Calculated properties

Compound; Space group; System; Method; Remark; Directionally averaged hole effective mass (harmonic mean) [m_e]
cubic perovskite O₃PbSn; -; -; DFT (PBEsol); doubtful; 1.422
O₅SbTa; Pm; biaxial ε∥ = -0.8%, (100) plane; DFT (PBE); -; 1.941